When LaCu₄In (space group F4̄3m, no. 216) (+2% (001) biaxial strain) is calculated with r2SCAN, the volume is 16.9 Å³/atom.